Computed values

CH₃CH(CH₃)OH adsorbed on the Ru(0001) surface precovered with 2.9 × 10^14 PF₃/cm², 1.02 nm² cell | rev-vdW-DF2 | closest O(ads)–Ru(surf) contact: 2.23 angstrom | C-C bond length of the adsorbed species: 1.51 angstrom | C–O bond length in the adsorbate: 1.48 angstrom